Computed values

Compound & Symmetry & Case & Method & Remark & Result \\
\hline
alpha-Al2O3 & R-3c & (C_Al + Zn_Al) complex, energetically preferred configuration in each charge state & HSE06 hybrid DFT & not checked against measurements & relaxation volume (charge 0) 6.5 Å³; slope of the formation energy with tensile biaxial strain in the (001) plane (charge 0) -73 meV/%; slope of the formation energy with tensile strain under uniaxial stress along [100] (charge 0, minimum over orientations) -41 meV/%; slope of the formation energy with tensile strain under uniaxial stress along [100] (charge 0, maximum over orientations) -14 meV/% \\
o-HfO2 & Pca2_1 & (C_O + Sr_Hf) complex, energetically preferred configuration in each charge state & r2SCAN meta-GGA & not checked against measurements & relaxation volume (charge 0) 14.5 Å³; slope of the formation energy with tensile biaxial strain in the (001) plane (charge 0) -169 meV/%; slope of the formation energy with tensile strain under uniaxial stress along [100] (charge 0) -35 meV/% \\